Formula	Case	Method	Remark	Core-level Hf 4f7/2 binding energy (from the vacuum level of the adsorbate-free surface, calibrated to one measured line) [eV]
clean monoclinic HfO2(-111) surface	surface Hf atom (bonded to 6 O, and to O of the adsorbate; 1.4 Å below the adsorbate-free surface's top heavy atom; one of 2 alike) beside reacted EtCOOH (split into C3H5O2 (on Hf) and H (on O)), θ = 0.76 nm⁻²	HSE06 ΔSCF on r²SCAN+rVV10 geometries	its lab check passed, but had no case like this; its calibration, in a metal, may not carry over; other products may be lower; less sure for a transition metal in a compound	21.54